Formula  Symmetry  Case  Functional  Total magnetization of the cell [Bohr magnetons]  Largest atomic spin magnetic moment [Bohr magnetons]
Li2AgMnCl6  P1, triclinic  neutral missing chlorine atom (site 3 of 6), periodic cell with 30 atoms  GGA-PBEsol  13  4.148